DFT results

Within PBEsol, RhThSi₃ in I4mm, tetragonal is found to have a N(E) within ~0.2 eV of EF of 0.358 states/eV per atom.